Task: estimate the r2SCAN+rVV10 result for CsF4O2Re (space group P-42_1m).
Answer: number of 5p electrons per cesium atom in filled states 6.0, centroid of the occupied Cs 5p PDOS (E_VBM = 0) -4.30 eV, number of 5d electrons per rhenium atom in filled states 3.7, centroid of the occupied Re 5d PDOS (E_VBM = 0) -4.48 eV, number of 2p electrons per oxygen atom in filled states 4.5 and centroid of the occupied O 2p PDOS (E_VBM = 0) -1.76 eV

Task: estimate the DFT-r2SCAN result for CdO (space group P4_2/mnm).
Answer: number of 4d electrons per cadmium atom in filled states 9.9, centroid of the occupied Cd 4d PDOS (E_VBM = 0) -6.57 eV, number of 2p electrons per oxygen atom in filled states 5.3 and centroid of the occupied O 2p PDOS (E_VBM = 0) -2.02 eV

Task: estimate the r2SCAN+U shifted to the HSE06 gap result for Ba4CaCu2F28Fe4 (space group C2).
Answer: computed optical absorption onset relative to Eg 0.01 eV, photon energy at which the direct absorption coefficient reaches 10 μm⁻¹ 2.03 eV, absorption coefficient at 589 nm from direct transitions 12 per μm and ideal solar cell efficiency for a 0.5 μm thick absorber with direct absorption only 18.6 %

Q: What does r2SCAN shifted to the HSE06 gap give for BrMoO4Tm (space group P-1)?
A: The refractive index n at 15° from [010] (λ = 589 nm) is 2.02, the refractive index at 589 nm in a direction 20° from the a axis is 2.10 and the index of refraction at 589 nm for light polarized perpendicular to the ab-plane is 2.14.

Task: estimate the r2SCAN+U+rVV10 result for Ba2Br6V (space group P2_1/c).
Answer: shortest V–Br distance 2.63 Å and shortest Ba–Br distance 3.24 Å

Task: estimate the r2SCAN+rVV10 result for Ag4BiSb3Sr2 (space group P-4m2).
Answer: average volume per atom 26.2 Å3/atom

Q: What does DFT-r2SCAN give for RhYZr (space group Pnma)?
A: The average volume per atom is 22.4 Å3/atom.

Q: What does r2SCAN+rVV10 give for Br3ClH2Y2 (space group P3m1)?
A: The in-plane (ab) electron effective mass is 2.0 m_0 and the effective electron mass in the c direction is 1.2 m_0.

Q: What does DFT-r2SCAN give for Fe2Si (space group P4/mmm)?
A: The mean interband ε″ (800–2500 nm) is 28.

Q: What does DFT-r2SCAN give for Mn2Pt3Zn (space group P4/mmm)?
A: The electric field gradient Vzz at Mn is -1.92 ×10²¹ V/m², the η of the EFG at Mn is 0.00, the modulus of the manganese nuclear quadrupole coupling e²Qq/h is 15.3 MHz, the highest ν_NQR(Mn) is 4.59 MHz, the electric field gradient Vzz at Zn is -2.24 ×10²¹ V/m² and the η of the EFG at Zn is 0.00.

Task: estimate the DFT-r2SCAN result for PtS4U2 (space group Fdd2).
Answer: E_form -1.56 eV atom⁻¹

Task: estimate the DFT-r2SCAN result for NiSc2 (space group C2/m).
Answer: Js 0.11 T and Fermi-level spin polarization 33 %

Q: What does r2SCAN+U shifted to the HSE06 gap give for FeK2NaO3 (space group Cmme)?
A: The refractive index along the a axis at 589 nm is 1.80, the refractive index n along [010] at λ = 589 nm is 1.81 and the c-axis refractive index at 589 nm is 1.78.

Q: What does DFT-r2SCAN give for CdSeO4 (space group Pmn21)?
A: The shear modulus μ is 24.8 GPa, the Young modulus is 65.1 GPa, the Poisson's ratio σ is 0.31, the density is 5.23 g/cc, the bulk modulus (K) is 54.4 GPa and the universal elastic anisotropy (AU) is 0.54.

Q: What does r2SCAN+U give for Ba2MnO22Sr6Ti7 (space group Cmm2)?
A: The hole eff. mass (a direction) is 22 m_0 and the mh* (∥ b) is 24 m_0.

Q: What does DFT-r2SCAN give for Ca2Sn3 (space group P4/mbm)?
A: The hyperbolic bandwidth is 0.00 eV and the mean interband ε″ (800–2500 nm) is 28.

Task: estimate the DFT-r2SCAN result for La4Ni3Sn (space group Pmm2).
Answer: DOS(EF) 0.81 per eV per atom

Q: What does DFT-r2SCAN give for Ag4NbZn5 (space group P4/mmm)?
A: The volume-normalised absorption cross-section of a small spherical particle in water over 400–700 nm is 18 μm²/μm³ and the volume-normalised absorption cross-section of a small spherical particle in water over 700–1350 nm is 3.7 μm²/μm³.

Task: estimate the r2SCAN+U result for BiCrO6Sr2 (space group C2/m).
Answer: mh* (∥ b) 2.2 m_0, hole mass mh at 26 degrees from [101] 2.2 m_0 and hole mass mh at 8 degrees from [10−1] 3.5 m_0

Task: estimate the DFT-r2SCAN result for LiTlSrO3 (space group P21/m).
Answer: mean Bader atomic volume of lithium 2.6 Å³, mean Bader atomic volume of thallium 16.5 Å³, mean Bader atomic volume of strontium 17.0 Å³ and mean Bader atomic volume of oxygen 15.6 Å³

Task: estimate the DFT-r2SCAN result for Ni2PdSe4 (space group Fd-3m).
Answer: elastic tensor component C11 125 GPa, elastic tensor component C12 86.4 GPa and elastic tensor component C44 27.5 GPa

Task: estimate the DFT-r2SCAN result for AsLiO5Sn (space group C2/c).
Answer: shortest As–O distance 1.69 Å, shortest Li–O distance 1.87 Å and shortest Sn–O distance 1.96 Å

Q: What does r2SCAN+rVV10 give for C12H18BaN8O10 (space group C2)?
A: The electric field gradient Vzz at Ba is 5.96 ×10²¹ V/m², the η of the EFG at Ba is 0.53, the modulus of the barium nuclear quadrupole coupling e²Qq/h is 34.0 MHz and the highest ν_NQR(Ba) is 17.8 MHz.

Q: What does DFT-r2SCAN give for CdLi6Tl5 (space group Immm)?
A: The Cd 4d contribution to N(EF) in states per eV per Cd atom is 0.008, the Tl 6s contribution to N(EF) in states per eV per Tl atom is 0.073 and the Tl 6p contribution to N(EF) in states per eV per Tl atom is 0.56.

Q: What does DFT-HSE06 give for La2P2PdPt (space group P-6m2)?
A: The computed band gap in the presence of spin-orbit coupling is 0.00 eV.

Q: What does DFT-r2SCAN give for CuInPdPt (space group F-43m)?
A: The number of 4d electrons per palladium atom in filled states is 9.4, the occupied Pd 4d band centre relative to EF is -3.11 eV, the number of 5d electrons per platinum atom in filled states is 9.1, the occupied Pt 5d band centre relative to EF is -3.34 eV, the number of 3d electrons per copper atom in filled states is 9.8 and the occupied Cu 3d band centre relative to EF is -2.43 eV.

Q: What does r2SCAN+U give for NaV2O4 (space group Pmmn)?
A: The valence band effective density of states Nv at 300 K is 4e+19 per cm³, the VB1–VB2 splitting in the spin channel of the VBM is 0.00 eV and the E_VBM − E_VBM(opposite spin) is 2.52 eV.

Q: What does DFT-r2SCAN give for HfMnTi2 (space group Immm)?
A: The lightness (L*) is 80, the CIE 1976 a* coordinate is 0.00, the CIELAB b* (+ yellow, − blue) is -1 and the C* value in CIELAB color space is 1.

Task: estimate the DFT-r2SCAN result for Ag7Ca3Ga4 (space group C2/m).
Answer: ρλ along the worst axis 23.0 ×10⁻¹⁶ Ω m²

Q: What does DFT-r2SCAN give for Ag3S8SbY3 (space group R-3m)?
A: The average volume per atom is 22.7 Å3/atom.

Task: estimate the r2SCAN+rVV10 result for CsRbCuAs (space group P21/m).
Answer: energy separation between the two highest valence bands 0.56 eV

Q: What does DFT-r2SCAN give for Bi2Cs3LaO6 (space group P-3m1)?
A: The Eg (r2SCAN, no SOC) is 3.34 eV.